First-principles data

With DFT-r2SCAN, we obtain for MnAl₂GeN₄ [Pmn2₁, orthorhombic] a volume of 11.2 Å³/atom.

Calculations on a Ba₂IrO₆(331) slab [Fm-3m, cubic] with DFT-r2SCAN yield a work function of 5.27 eV.